optB88-vdW//rev-vdW-DF2 gives the reaction Ru(hfac)2(CO)2* → Ru(hfac)(CO)2* + hfac* on Ru(0001) (hfac: hexafluoroacetylacetonate) (remark: the same calculation in rev-vdW-DF2 missed its lab check; the saddle is mainly another motion than the bond's breaking) an ETS − EIS, with the adsorbed reactant as initial state of 1.17 eV and a TS energy vs. gas-phase reactant of -2.31 eV.
r²SCAN+rVV10//rev-vdW-DF2 gives the reaction SiH3Cl* → SiH2Cl* + H* on Si-terminated CoSi2(111) precovered with 6.3 CH2CHCH2 per nm² (1.12 nm² cell) (remark: the same calculation in rev-vdW-DF2 missed its lab check on clean surfaces' barriers; the surface itself rearranges; the barrier may be too high, as the path starts above the reactants' lowest state; the layer rearranges into a higher form than its reference, and a lower one may exist; the search may have missed a lower arrangement of the layer; a lower path may have been missed; DFT didn't follow the whole path) an ETS − EIS, with the adsorbed reactant as initial state of 2.07 eV.